Calculated properties

Crystal & Space group & Case & Theory & Result \\
\hline
SnSi7 & R3 & neutral Si vacancy (next to 3 Si), 32-atom cell, Si-rich & MACE-MPA-0 (machine-learned potential) & formation enthalpy 0.88 eV \\
orthorhombic WHf₃O₈ (010) surface & Cmmm, #65 & 10.4 Å thin film & PBE & density of states N(E) averaged over approximately E_F ± 0.2 eV 0.468 states/eV per atom \\